(112̄0) NaCrSe₂ surface in R3m, 7.4 Å thin film by HSE03 => net magnetic moment 0.75 μB/atom
BaOsF₆ in R3̄m, substitutional La impurity at the Ba site, 1 of 4 replaced by PBEsol => theoretical widest gap near the Fermi level 1.409 eV, theoretical gap between filled and empty levels 0.000 eV
Hf₃ZrRu₄ in Pmmm by r2SCAN => lattice constant a 3.243 Å, lattice constant b 4.573 Å, lattice constant c 9.148 Å
(001) Rb₃AuSn₄ surface in Pmmn, 13.1 Å thin film by r2SCAN+D3(BJ) => ionization energy 3.04 eV
W₃MoC₂ in P2/m, neutral missing C atom (site 3 of 4), 36-atom supercell by r2SCAN => density of states within about 0.4 eV of the Fermi level 0.478 states/eV per atom
(010) VNbO₄ surface in Pbcn, 11.5 Å thin film by PBEsol => spin polarisation near the Fermi level 99.25 %, largest spin moment on one atom 1.375 μB
La₂Ag₃GaAl₄ in P4̄m2, substitutional Cd impurity at the Ga site, 1 of 4 replaced by LDA (remark: doubtful: it includes the strain energy of another functional's geometry) => substitution energy 0.51 eV
(010) TiWO₅ surface in Cm, 3.8 Å thin film by HISS => theoretical smallest direct gap 5.114 eV
B2 NiMn in Pm3̄m, substitutional Li impurity at the Mn site, 1 of 16 replaced by PBEsol => density of states within about 0.4 eV of the Fermi level 0.756 states/eV per atom, spin polarisation near the Fermi level -37.18 %, net spin moment of the cell 64.91 μB, largest spin moment on one atom 3.427 μB
Ti₃ZnN in Cmcm, substitutional P impurity at the N site, 1 of 6 replaced by MS1 (remark: doubtful: it includes the strain energy of another functional's geometry) => substitution energy 2.64 eV
(100) Al₃P₂Sb surface in Imm2, 12.1 Å thin film by HSE06 => electron affinity 4.19 eV
(100) LaBi₃ surface in I4/mmm, 11.8 Å thin film by r2SCAN+SOC => density of states within about 0.2 eV of the Fermi level 0.566 states/eV per atom
MgPd₅Te in P4/mmm, substitutional I impurity at the Te site, 1 of 4 replaced by SevenNet-l3i5 (machine-learned potential) => substitution energy 1.34 eV
(010) Ca₂AlSi surface in Amm2, 11.1 Å thin film by r2SCAN => surface energy 0.97 J/m2
Ca2CuFeO3S, (100) film, about 8 Å thick, with Co for the outermost Fe by HSE06 => theoretical band gap 0.00 eV
HfSe in I4₁md by PET-MAD-S 1.6+D3(BJ) (machine-learned potential) => volume 19.1 Å³/atom